{"compound": "CrSbO5", "space_group": "C2/c", "method": "r2SCAN+U", "net spin moment [Bohr magnetons per atom]": 0.00}
{"compound": "LaY3S6", "space_group": "P21/m", "method": "r2SCAN with spin–orbit coupling", "electrical conductivity per relaxation time σ/τ of the undoped material in its most conductive direction at 900 K [×10¹⁸ per Ω m s]": 0.00099, "undoped σ/τ along the second-best conducting axis at 900 K [×10¹⁸ per Ω m s]": 0.00086, "undoped σ/τ along the least conducting axis at 900 K [×10¹⁸ per Ω m s]": 0.00042}
{"compound": "EuMnSbF", "space_group": "P4/nmm", "method": "r²SCAN", "Eu–F nearest-neighbor distance [angstrom]": 2.52, "Mn–Sb nearest-neighbor distance [angstrom]": 2.73}
{"compound": "PdSi4P4", "space_group": "P1", "system": "evaluated at temperature T = 300 K", "method": "r²SCAN", "phonon frequency at 50% of cumulative κ_lat (grain size 100 nm) [1/cm]": 89, "phonon frequency at 90% of cumulative κ_lat (grain size 100 nm) [1/cm]": 174}